| Crystal | Space group | System | Method | Remark | Conduction-band effective mass [m0] |
|---|---|---|---|---|---|
| C4H12Br6O4Ta2 | P-1 | at 1.5 GPa | r2SCAN+D3(BJ)-ATM+SOC | doubtful | 6.07 |